First-principles data

HgTi2Si2N5 [R-3m], wavelength: 633, thickness: 10
functional: DFT (PBEsol)
C*: 34
α_sol (flat surface): 50 %
visible light transmittance of a 10 nm thick film: 72 %
width of the spectral range with hyperbolic behavior: 1.22 eV

Li2Pd2Sb [R-3m], wavelength: 633, thickness: 10
functional: DFT (PBE)
C*: 20
α_sol (flat surface): 36 %
visible light transmittance of a 10 nm thick film: 49 %
width of the spectral range with hyperbolic behavior: 0.00 eV

MgPt [P4/mmm], wavelength: 633, thickness: 10
functional: DFT (r2SCAN)
C*: 2
α_sol (flat surface): 31 %
visible light transmittance of a 10 nm thick film: 26 %
width of the spectral range with hyperbolic behavior: 0.00 eV

MgPtSi [Pnma], wavelength: 633, thickness: 10
functional: DFT (PBE)
C*: 6
α_sol (flat surface): 35 %
luminous transmittance in daylight (10 nm film): 31 %
width of the spectral range with hyperbolic behavior: 0.00 eV
polarization-dependent reflectance difference (633 nm): 6 points